{"formula": "clean (111) facet of Pt", "case": "(benzene)(1,3-cyclohexadiene)ruthenium adsorbed, cell footprint 1.07 nm²", "xc": "r²SCAN+rVV10", "remark": "a lower, reacted state exists; its electronic state is in doubt", "shortest C–Pt distance between the molecule and the surface (C in the molecule, Pt in the surface) [Å]": 2.05, "max. Δd/d_0 of the molecule's Ru-C bonds on adsorption [%]": 12, "adsorbate net charge from Bader analysis [e]": 0.55}